First-principles data

compound; symmetry; system; theory; remark; result
β-silicon nitride; -; H_i, charge -1; GGA-PBEsol; its small supercell probably lowers the symmetry; "distance from H to N (the 6th nearest N) 2.29 Å; stretching force constant between H and N (the 6th nearest N) 1.1 eV/Å²"
wurtzite aluminum nitride; P63mc; H_i, charge +1; GGA-PBEsol; -; "distance from H to N (the nearest N) 1.02 Å; distance from H to Al (the nearest Al) 1.96 Å; distance from H to Al (the 2nd to 4th nearest Al) 2.34 Å"
wurtzite gallium(III) nitride; -; H_i, charge +1; r²SCAN; -; "distance from H to N (the nearest N) 1.01 Å; distance from H to Ga (the nearest Ga) 1.91 Å; distance from H to Ga (the 2nd to 4th nearest Ga) 2.40 Å"
c-boron nitride; -; H_i, neutral, 1 unpaired electron; GGA-PBEsol; from a small supercell, whose images affect the defect strongly; "distance from H to N (the nearest N) 1.05 Å; stretching force constant between H and N (the nearest N) 19.4 eV/Å²; distance from H to B (the nearest B) 1.31 Å; stretching force constant between H and B (the nearest B) -0.9 eV/Å²; distance from H to B (the 2nd to 4th nearest B) 2.01 Å; stretching force constant between H and B (the 2nd to 4th nearest B) 3.7 eV/Å²"